DFT results

According to LAK, SrMgZnP<sub>2</sub> [P3m1, no. 156] has a density of 3.58 g/cm³ and an energy above competing phases of -2 meV/atom.

According to r2SCAN+rVV10, K<sub>2</sub>PtAt<sub>6</sub> [I4/mmm, no. 139] has a density of 7.01 g/cm³, an energy above competing phases of 28 meV/atom and a states at Fermi level of 0.13 per eV per atom.

At the r2SCAN+rVV10 level, RbNi<sub>4</sub>O<sub>8</sub> [C2/m, no. 12] shows a density of 4.09 g/cm³, an energy above competing phases of 1 meV/atom, a cohesive energy of 4.49 eV/atom and a states at Fermi level of 0.15 per eV per atom.

According to r2SCAN meta-GGA, Fe<sub>6</sub>Co<sub>9</sub>Cu [Pm-3m, no. 221] has a density of 8.52 g/cm³, an energy above competing phases of 35 meV/atom, a cohesive energy of 4.78 eV/atom and a states at Fermi level of 0.30 per eV per atom.